{"formula": "Pd2In3", "sg": "No. 164", "xc": "PET-OMat-S (machine-learned potential)", "lowest optical phonon at the zone centre (negative if imaginary) [cm⁻¹]": 75.84}
{"formula": "InGaTe2", "sg": "R3m", "xc": "rVV10", "lowest optical phonon at the zone centre (negative if imaginary) [cm⁻¹]": 18.22}
{"formula": "MgCdZn4Se2Te4", "sg": "No. 21", "case": "+3.6% shear strain between [100] and [010]", "xc": "GGA-PBEsol", "lowest optical phonon at the zone centre (negative if imaginary) [cm⁻¹]": 40.08}
{"formula": "Ni6Te3Se", "sg": "No. 146", "case": "on the lattice of Pd6Te3Se", "xc": "MACE-MPA-0 (machine-learned potential)", "lowest optical phonon at the zone centre (negative if imaginary) [cm⁻¹]": 71.96}
{"formula": "FeAu7", "sg": "No. 225", "xc": "GGA-PBEsol", "remark": "not the ground state", "lowest optical phonon at the zone centre (negative if imaginary) [cm⁻¹]": 38.97}
{"formula": "RbKAuAs", "sg": "No. 11", "xc": "optB88-vdW", "lowest optical phonon at the zone centre (negative if imaginary) [cm⁻¹]": 41.88}
{"formula": "Pt3Pd", "sg": "No. 139", "xc": "GGA-PBEsol", "lowest optical phonon at the zone centre (negative if imaginary) [cm⁻¹]": 113.5}
{"formula": "BaBi2ZrO6", "sg": "No. 148", "xc": "GGA-PBEsol", "lowest optical phonon at the zone centre (negative if imaginary) [cm⁻¹]": 58.81, "mean electronic relative permittivity": 5.164, "long-wavelength refractive index (mean over directions)": 2.272, "birefringence (extraordinary less ordinary index)": -0.048}